First-principles data

At the AMSET without the carriers' screening of phonons (r2SCAN's bands fitted to HSE06's, with spin-orbit coupling) level, Rb4NbInP4 (space group I222) (temperature: 900, bands: hse06, carriers: holes, doping: 19) shows a Seebeck coefficient calculated with AMSET at 900 K and a hole concentration of 10¹⁹ cm⁻³ of 488 μV/K, an AMSET power factor S²σ at optimal hole doping at 900 K of 2.0 μW/(cm K²), a maximum p-type power factor along the best axis at 900 K from AMSET of 5.6 μW/(cm K²), a best-to-worst-axis S²σ ratio at 900 K from AMSET, at the hole concentration that maximises the best-axis S²σ of 33.0 and a peak p-type ZT at 900 K with an assumed lattice thermal conductivity of 0.17.
According to AMSET without the carriers' screening of phonons (r2SCAN's bands fitted to HSE06's, with spin-orbit coupling), Ga₂Se₅ (space group Pnn2) (temperature: 900, bands: hse06, carriers: holes, doping: 19) has a Seebeck coefficient calculated with AMSET at 900 K and a hole concentration of 10¹⁹ cm⁻³ of 426 μV/K, an AMSET power factor S²σ at optimal hole doping at 900 K of 1.9 μW/(cm K²), a maximum p-type power factor along the best axis at 900 K from AMSET of 5.1 μW/(cm K²), a best-to-worst-axis S²σ ratio at 900 K from AMSET, at the hole concentration that maximises the best-axis S²σ of 30.8 and a peak p-type ZT at 900 K with an assumed lattice thermal conductivity of 0.16.
According to AMSET without the carriers' screening of phonons (r2SCAN's bands fitted to HSE06's, with spin-orbit coupling), ordered Sn₀.₅Ge₀.₅Te (space group Pmc2₁) has a Seebeck coefficient calculated with AMSET at 900 K and a hole concentration of 10¹⁹ cm⁻³ of 415 μV/K, an intrinsic hole–polar-phonon scattering rate at 900 K of 139.6 per ps, a POP share of the total hole scattering rate at 900 K (pure crystal) of 81 % and an electrical conductivity σ computed with AMSET for 10¹⁹ cm⁻³ hole doping at 900 K of 23 S/cm.
At the AMSET without the carriers' screening of phonons (r2SCAN's bands fitted to HSE06's, with spin-orbit coupling) level, LiTiIrSi (space group F4̄3m) (temperature: 900, bands: hse06, carriers: holes, doping: 19) shows a Seebeck coefficient calculated with AMSET at 900 K and a hole concentration of 10¹⁹ cm⁻³ of 624 μV/K, an AMSET power factor S²σ at optimal hole doping at 900 K of 78.7 μW/(cm K²), a maximum p-type power factor along the best axis at 900 K from AMSET of 78.7 μW/(cm K²), a best-to-worst-axis S²σ ratio at 900 K from AMSET, at the hole concentration that maximises the best-axis S²σ of 1.0 and a peak p-type ZT at 900 K with an assumed lattice thermal conductivity of 2.42.